Computed values

crystal & space group & case & method & DOS within ~0.4 eV of E$_{F}$ [states/eV per atom] \\
\hline
Pd1 Sn5 & #69 & - & r²SCAN & 0.432 \\
C3 Mo6 N5 Nb2 & #156 & $\mathrm{W_{Mo}}$ center (site 2 of 6), doped with 16.7% tungsten & GGA-PBEsol & 0.318 \\